First-principles data

According to PET-MAD-S 1.6 (machine-learned potential), As2Sb2TeSe2 [Pm] (remark: doubtful: it includes the strain energy of another functional's geometry) has a formation energy per atom of -0.06 eV/atom.